{"compound": "CaZrPt₂", "space_group": "P4/mmm", "method": "AM05", "remark": "doubtful", "density of electronic states g(E) within roughly 0.2 eV on either side of the Fermi level [states/eV per atom]": 0.562, "mean Fermi speed [10⁵ m/s]": 5.146}
{"compound": "VMoSi₃Ge", "space_group": "Cm", "system": "biaxially strained by +3% in the (100) plane", "method": "r²SCAN+SOC", "density of electronic states g(E) within roughly 0.2 eV on either side of the Fermi level [states/eV per atom]": 0.355, "elastic strain energy [meV atom⁻¹]": 29.27, "average in-plane stress (σxx + σyy)/2 (tensile > 0) [GPa]": 11.01}
{"compound": "CaZrIr2", "space_group": "P4/mmm", "system": "-4.5% biaxial strain in the (001) plane", "method": "HSE06", "remark": "doubtful", "density of electronic states g(E) within roughly 0.2 eV on either side of the Fermi level [states/eV per atom]": 0.285, "mean Fermi speed [10⁵ m/s]": 8.521}
{"compound": "indium(II) telluride (InTe)", "space_group": "Fm3̄m", "method": "r²SCAN", "density of electronic states g(E) within roughly 0.2 eV on either side of the Fermi level [states/eV per atom]": 0.480, "mean Fermi speed [10⁵ m/s]": 9.460}
{"compound": "Hf₂ZrMoC₄", "space_group": "Pmmm", "method": "HSE06", "remark": "doubtful: the average over energy may be far from the value at the Fermi level itself, and can even change the other way", "density of electronic states g(E) within roughly 0.2 eV on either side of the Fermi level [states/eV per atom]": 0.293}
{"compound": "Ti6ZnSn", "space_group": "Pm-3", "method": "rVV10", "density of electronic states g(E) within roughly 0.2 eV on either side of the Fermi level [states/eV per atom]": 1.274}
{"compound": "ScHfRuCo", "space_group": "F4̄3m", "method": "AM05", "density of electronic states g(E) within roughly 0.2 eV on either side of the Fermi level [states/eV per atom]": 0.414, "mean Fermi speed [10⁵ m/s]": 3.928}
{"compound": "NbWPd₂", "space_group": "Pmmm", "method": "HSE06", "density of electronic states g(E) within roughly 0.2 eV on either side of the Fermi level [states/eV per atom]": 0.458}
{"compound": "Ti3Sn", "space_group": "Pm-3m", "system": "-1.6% biaxial strain in the (001) plane", "method": "r²SCAN+SOC", "density of electronic states g(E) within roughly 0.2 eV on either side of the Fermi level [states/eV per atom]": 1.232, "mean Fermi speed [10⁵ m/s]": 2.080, "elastic strain energy [meV atom⁻¹]": 2.279, "average in-plane stress (σxx + σyy)/2 (tensile > 0) [GPa]": -1.247}
{"compound": "CaCoPtO₆", "space_group": "P312", "method": "r²SCAN+rVV10", "density of electronic states g(E) within roughly 0.2 eV on either side of the Fermi level [states/eV per atom]": 0.406, "DOS spin polarization near EF [%]": -93.83, "maximum site-projected spin moment [μ_B]": 0.932}
{"compound": "AuNi₃", "space_group": "Pm3̄m", "system": "with the lattice vectors of AuCu₃", "method": "MS-B86bl", "density of electronic states g(E) within roughly 0.2 eV on either side of the Fermi level [states/eV per atom]": 1.455, "mean Fermi speed [10⁵ m/s]": 2.171, "DOS spin polarization near EF [%]": -77.09, "maximum site-projected spin moment [μ_B]": 0.749}
{"compound": "Mo₂RhNi", "space_group": "Pmmm", "method": "PBEsol", "density of electronic states g(E) within roughly 0.2 eV on either side of the Fermi level [states/eV per atom]": 0.807, "mean Fermi speed [10⁵ m/s]": 3.483, "isotropic shear modulus μ (Hill approximation) [GPa]": 128.5, "VRH-averaged elastic modulus E [GPa]": 334.1, "free-carrier plasma energy averaged over all directions [eV]": 5.607, "direction-averaged ρλ [10⁻¹⁶ Ω m²]": 8.215}
{"compound": "Zn5Cu4", "space_group": "I4/mmm", "system": "at 16 GPa", "method": "HSEsol", "density of electronic states g(E) within roughly 0.2 eV on either side of the Fermi level [states/eV per atom]": 0.164}
{"compound": "Li₅In₄", "space_group": "P3̄m1", "method": "AM05", "density of electronic states g(E) within roughly 0.2 eV on either side of the Fermi level [states/eV per atom]": 0.168}
{"compound": "Cu₅Ga", "space_group": "Cmmm", "method": "HSEsol", "density of electronic states g(E) within roughly 0.2 eV on either side of the Fermi level [states/eV per atom]": 0.225}
{"compound": "HfTe₂S", "space_group": "P2₁/m", "method": "rVV10", "density of electronic states g(E) within roughly 0.2 eV on either side of the Fermi level [states/eV per atom]": 0.237, "isotropic shear modulus μ (Hill approximation) [GPa]": 24.97, "VRH-averaged elastic modulus E [GPa]": 62.47, "νH": 0.251}
{"compound": "ZrNb₂W₃", "space_group": "P4/mmm", "system": "with the lattice vectors of MoNb₂W₃", "method": "PBEsol", "density of electronic states g(E) within roughly 0.2 eV on either side of the Fermi level [states/eV per atom]": 0.895}
{"compound": "HfTiBS", "space_group": "R3m", "method": "r²SCAN+rVV10", "density of electronic states g(E) within roughly 0.2 eV on either side of the Fermi level [states/eV per atom]": 0.421, "mean Fermi speed [10⁵ m/s]": 4.032, "free-carrier plasma energy averaged over all directions [eV]": 3.707, "free-carrier plasma energy in the ab plane [eV]": 4.311, "ħω_p,c [eV]": 2.013, "direction-averaged ρλ [10⁻¹⁶ Ω m²]": 15.58}
{"compound": "CdZn₂As₂", "space_group": "R3̄m", "method": "HSE12s", "density of electronic states g(E) within roughly 0.2 eV on either side of the Fermi level [states/eV per atom]": 0.146}
{"compound": "NbRuSi", "space_group": "P6̄m2", "system": "biaxially strained by +1% in the (101̄0) plane", "method": "MS1", "density of electronic states g(E) within roughly 0.2 eV on either side of the Fermi level [states/eV per atom]": 0.494, "mean Fermi speed [10⁵ m/s]": 5.623, "elastic strain energy [meV atom⁻¹]": 3.363, "average in-plane stress (σxx + σyy)/2 (tensile > 0) [GPa]": 3.821}
{"compound": "1T-palladium diselenide", "space_group": "P3̄m1", "system": "[0001]–[11̄00] shear strain: +2.25%", "method": "revTPSS", "density of electronic states g(E) within roughly 0.2 eV on either side of the Fermi level [states/eV per atom]": 0.395, "mean Fermi speed [10⁵ m/s]": 5.522, "elastic strain energy [meV atom⁻¹]": 0.742, "τ [GPa]": 0.527}
{"compound": "La₄Au₃Li", "space_group": "P4/mmm", "method": "LDA", "density of electronic states g(E) within roughly 0.2 eV on either side of the Fermi level [states/eV per atom]": 0.978}
{"compound": "CaAg₃Si₂", "space_group": "P6/mmm", "system": "with the lattice vectors of CaAg₃Ga₂", "method": "HSE06", "density of electronic states g(E) within roughly 0.2 eV on either side of the Fermi level [states/eV per atom]": 0.358}
{"compound": "ZrCu₅", "space_group": "F4̄3m", "method": "WC", "density of electronic states g(E) within roughly 0.2 eV on either side of the Fermi level [states/eV per atom]": 0.556}
{"compound": "BaSrCuSb₂", "space_group": "Cmc2₁", "method": "rev-vdW-DF2", "density of electronic states g(E) within roughly 0.2 eV on either side of the Fermi level [states/eV per atom]": 0.623}
{"compound": "HfCd", "space_group": "P4/nmm", "method": "PBEsol", "density of electronic states g(E) within roughly 0.2 eV on either side of the Fermi level [states/eV per atom]": 0.658, "isotropic shear modulus μ (Hill approximation) [GPa]": 36.61, "VRH-averaged elastic modulus E [GPa]": 97.35, "elastic constant C11 [GPa]": 167.9, "elastic constant C12 [GPa]": 38.12, "elastic constant C13 [GPa]": 85.34}
{"compound": "PtTiTe3S", "space_group": "P3m1", "method": "HSE06+D3(BJ)", "density of electronic states g(E) within roughly 0.2 eV on either side of the Fermi level [states/eV per atom]": 0.310, "DOS spin polarization near EF [%]": 73.77, "maximum site-projected spin moment [μ_B]": 0.274}
{"compound": "Co2FeGa", "space_group": "P4/mmm", "system": "on the lattice of Co2FeAl", "method": "r²SCAN+SOC", "density of electronic states g(E) within roughly 0.2 eV on either side of the Fermi level [states/eV per atom]": 0.382, "maximum site-projected spin moment [μ_B]": 2.952, "maximum absolute local orbital moment [μ_B]": 0.041}
{"compound": "TiGaSi", "space_group": "Cmcm", "system": "under 3 GPa", "method": "LDA", "density of electronic states g(E) within roughly 0.2 eV on either side of the Fermi level [states/eV per atom]": 0.493}
{"compound": "MgRh₂CuB", "space_group": "P4/mmm", "method": "SCAN", "remark": "doubtful", "density of electronic states g(E) within roughly 0.2 eV on either side of the Fermi level [states/eV per atom]": 0.105}
{"compound": "TaRuIrAl", "space_group": "Pmmm", "method": "LAK", "density of electronic states g(E) within roughly 0.2 eV on either side of the Fermi level [states/eV per atom]": 0.412, "mean Fermi speed [10⁵ m/s]": 5.251}
{"compound": "VPt", "space_group": "P4/mmm", "system": "-1% uniaxial strain along [001]", "method": "r²SCAN-L", "density of electronic states g(E) within roughly 0.2 eV on either side of the Fermi level [states/eV per atom]": 0.745, "mean Fermi speed [10⁵ m/s]": 4.204, "elastic strain energy [meV atom⁻¹]": 1.724, "uniaxial stress (tension positive) [GPa]": -3.508}